Sr2HfTiO6 (I4/m) by PBEsol -> elastic modulus C13 109.7 GPa, elastic modulus C33 360.4 GPa, elastic modulus C44 61.84 GPa
Mg2CdZnO4 (No. 6), Fe_Zn defect, at a (001) biaxial strain of -1% (ordered structure's axes), site fraction 1/4 by PBEsol (remark: doubtful: the moment doesn't fit the electron count, so bands are partly filled on this k-mesh) -> net μ_spin per cell 4.4 μB, max. atomic spin moment ms 3.691 μB
Sc3Y2InAl3N9 (P31m) by PBEsol -> effective mass of electrons 0.37 mₑ
InAl2P3(11-20) (No. 156), 6.0 Å thick film by HSE06@PBE -> calculated Eg 1.34 eV
Bi2Sb2S3Te3 (Cm), neutral Te-on-S antisite (site 3 of 3), 30-atom cell, from the pure elements by LDA (remark: doubtful: it includes the strain energy of another functional's geometry) -> E_form 0.15 eV
SrCaIr3O8 (R3m), Cl substituting for O (site 3 of 4), 1 in 16 by PBE -> electronic DOS in a window of about ±0.4 eV centered on the Fermi energy 0.442 states/eV per atom
chalcopyrite copper gallium sulfide(110) (No. 122), 3.8 Å thick film by PBEsol+D3 -> calculated minimum direct band gap 2.621 eV [measured: bulk CuGaS2 (chalcopyrite, I-42d): band gap 2.44 eV]
Hf4CN2 (No. 139), neutral V_C defect, 35-atom simulation cell, with respect to the elemental phases by LDA -> E_form 2.35 eV